Crystal; System; Theory; Result
Hf(CH3O)(OH)3···H2O precursor complex on the gas-phase protolysis pathway to Hf(OH)4 + CH3OH; singlet; ωB97X-D3(BJ); "d(Hf–O) for the bond broken by the reaction 1.98 angstrom; Hf-O MBO (bond broken on reaction) 0.90; d(H–O) for the bond broken by the reaction 0.97 angstrom; H-O MBO (bond broken on reaction) 0.95; Hf-O bond distance (bond that forms during the reaction) 2.41 angstrom; hafnium-oxygen bond order from Mayer analysis for the bond that the reaction forms 0.31"
third intermediate along the aqueous H3PO4 etching pathway of HfO2, modeled as Hf-O bond cleavage in the Hf(OH)3-OHf(OH)3 cluster; "no further explicit waters, etchant at 1 mol/L, a path on which the metal first binds the new group; at this point: with the bond whole and a new group other than water on the metal"; B3LYP-D4/C-PCM; d(Hf–O) for the bond to the leaving group 2.318 angstrom
homogeneous gas-phase protolytic reaction between Hf(OH)3F and H2O producing Hf(OH)4 and HF; -; ωB97X-D3(BJ); "Hf–O internuclear separation for the new bond in the first-listed product 1.93 angstrom; BO_Mayer(Hf–O) of the new bond in product 1 0.99; net atomic charge of Hf in the first product by Hirshfeld partitioning 0.88 e; H-F distance (new bond, second product) 0.93 angstrom; Mayer's bond order for the new hydrogen-fluorine bond in the second-listed product 0.97"
TS3 (Hf(OH)3-OHf(OH)3 + H3PO4, Hf–O cleavage path, HfO2 cluster model, aq.); "4 further explicit waters, etchant at 1 mol/L, a path on which the metal first binds the new group; at this point: Hf-O breaks"; B3LYP-D4/C-PCM; "d(Hf–O) for the bond to the leaving group 2.978 angstrom; imag. freq. (abs. value) 72 1/cm"
the first intermediate in the aqueous cleavage of the Hf-O bond of Hf(OH)3-OHf(OH)3 (a cluster model of HfO2) by HF; "4 further explicit waters, etchant at 1 mol/L, a path on which the metal first binds the new group; at this point: with the bond whole and a new group other than water on the metal"; B3LYP-D4/C-PCM; "d(Hf–O) for the bond to the leaving group 2.202 angstrom; Hf–F bond distance (new bond) 2.019 angstrom; angle between the newly bound group and the leaving group at the reaction center 87 °"